| Compound | Space group | System | Theory | Remark | Result |
|---|---|---|---|---|---|
| ZrSiO4 | I41/amd | F on O's site next to interstitial H, charge -1, spin 1/2, about C1 symmetry, nucleus: Zr with 7 O at 2.19 to 2.35 Å and 1 F at 2.30 Å, with the most spin | HSE | - | N↑ − N↓ in the atom's Voronoi cell 0.702 electrons; l = 0 projected spin population in the atom's PAW sphere 0.070 electrons; local p-channel spin population (PAW-sphere projection) -0.003 electrons; integrated d spin density inside the atomic PAW sphere 0.556 electrons; atomic f spin population ρf (PAW sphere) 0.001 electrons |
| gaseous LuS | - | name: lutetium monosulfide | G0W0@ωB97X-D3(BJ)//ωB97X-D3(BJ) | not checked against measurements | binding energy of the occupied level numbered 7 from the HOMO, degenerate sets counted once 18.4 eV; binding energy of the occupied level numbered 8 from the HOMO, degenerate sets counted once 36.3 eV; binding energy of the occupied level numbered 9 from the HOMO, degenerate sets counted once 36.7 eV |
| h-BN | P6_3/mmc, hexagonal | pair made of a carbon atom occupying a nitrogen lattice site and a carbon atom occupying a nitrogen lattice site, at the measured lattice, charge -1, spin 1/2, about C2v symmetry, nucleus: C with 3 B at 1.48 to 1.50 Å, part of the defect and with the most spin, mean of 2 alike | HSE | - | smallest-magnitude principal value of the ¹³C hyperfine tensor -15.2 MHz; intermediate-magnitude principal value of the ¹³C hyperfine tensor -16.1 MHz; ¹³C hyperfine principal value Azz (largest in magnitude) 74.3 MHz; core-polarization correction to the ¹³C Fermi-contact hyperfine coupling -33.6 MHz |
| hydroxylated rutile SnO2(110), with 4.7 terminal OH and 4.7 bridging OH per nm² | - | reaction O-H* + SnH4 → O-SnH3* + H2 (first ligand exchange), 1.29 nm² cell | transition-state theory on rev-vdW-DF2//r²SCAN+rVV10 | r2SCAN+rVV10 missed its lab check on barriers; sensitive to the slab's thickness | log10 k (s⁻¹) for barrier crossing from the adsorbed state, 300 °C 3.7; log10 k (s⁻¹) for barrier crossing from the adsorbed state, 400 °C 4.9 |